## P in P2/m
vdW-DF-cx results
density of states within about 0.4 eV of the Fermi level: 0.096 states/eV per atom

## Zr5In2Sn in I4/mmm
PET-OMat-S (machine-learned potential) results
energy of formation: -0.35 eV/atom

## WNi3 in Pmmn
HSE03 results
density of states within about 0.4 eV of the Fermi level: 0.452 states/eV per atom
shear modulus (Hill average): 106.8 GPa
Young's modulus (Hill average): 283.0 GPa
Poisson's ratio (Hill average): 0.325
longitudinal speed of sound in a polycrystal: 5.635 km/s
transverse speed of sound in a polycrystal: 2.869 km/s

## NbS$_{2}$ in P$\bar{6}$m2, external pressure of 3 GPa
TM results
density of states within about 0.2 eV of the Fermi level: 0.888 states/eV per atom
mean Fermi velocity: 2.527 10⁵ m/s

## full-Heusler AlRu$_{2}$Ti
rVV10 results
density of states within about 0.2 eV of the Fermi level: 0.952 states/eV per atom
mean Fermi velocity: 3.245 10⁵ m/s
shear modulus (Hill average): 91.92 GPa
Young's modulus (Hill average): 240.1 GPa
elastic constant C11: 326.1 GPa
elastic constant C12: 146.2 GPa

## Al$_{6}$CuAg$_{2}$ in Immm
MACE-MPA-0 (machine-learned potential) results
shear modulus (Hill average): 29.37 GPa
Young's modulus (Hill average): 78.79 GPa
Poisson's ratio (Hill average): 0.341
longitudinal speed of sound in a polycrystal: 5.204 km/s
transverse speed of sound in a polycrystal: 2.554 km/s
elastic Debye temperature: 325.4 K

## AlPdLa in P$\bar{6}$m2
PET-OMAD-S (machine-learned potential) results
remark: doubtful: it relaxed to a cell whose proportions differ from the given one's by over 8%
elastic constant C44: 19.37 GPa
Poisson's ratio (Hill average): 0.433

## Pb2TiSnO6 in Fm-3m
DFT-r2SCAN results
energy of formation: -2.08 eV/atom

## KTaSe2 in P63/mmc
DFT-r2SCAN results
mean electron mass: 0.70 m_e

## SnO in Pmn2$_{1}$, shear strain of +5.4% between the [001] and [010] directions
PBEsol+D3(BJ) results
calculated smallest direct gap: 1.950 eV
experiment: unstrained SnO (P4/nmm): smallest direct gap 2.27 eV

## Cu2CdSnSe3Te in Cm
DFT-r2SCAN results
volume: 25.9 Å³/atom

## β-WB in Cmcm
LDA+SOC results
calculated band gap: 0.00 eV
experiment: band gap 0 eV (β, orthorhombic Bf CrB-type, metallic, no gap)

## NiPdTi$_{2}$Si$_{4}$ in Pm, ε_[010] = -1.2%, uniaxial
DFT-r2SCAN results
density of states within about 0.2 eV of the Fermi level: 0.370 states/eV per atom
energy relative to the unstrained cell: 0.904 meV/atom
uniaxial stress, positive in tension: -1.515 GPa

## ZrMo2O8 in P-3m1, at 3 GPa
DFT-HSE06 results
calculated smallest direct gap: 4.509 eV

## Bi2AsSe2 in C2/m
r2SCAN+D3(BJ) results
lattice constant a: 11.12 Å
lattice constant b: 4.138 Å
lattice constant c: 13.06 Å
density: 7.797 g/cm³
mean distance to the nearest neighbour: 2.660 Å
β of the conventional cell: 112.7 °

## BaLa2O4 in Fd-3m
MACE-MPA-0 (machine-learned potential) results
energy of formation: -3.34 eV/atom